Q: What does rev-vdW-DF2 on r²SCAN+rVV10 geometries give for the reaction Ti-O + CH3OH → Ti-OCH3 + H-O of one molecule with one Ti-O bond in vitreous TiO2 (bond selected as typical, Ti–O distance 1.97 Å, first shell of 6 O for the attacked Ti and 3 Ti for the leaving O, Ti–O–Ti angles involving the bond 102°, 145°) (remark: the same calculation in r2SCAN+rVV10 missed its lab check on reaction energies; a learned potential made the glass; other bonds change too; the search is unsure in glasses with a metal; the attacked bond doesn't fully break)?
A: The energy of reaction from the separated gas molecule and glass, negative when energetically favored is 3.05 eV.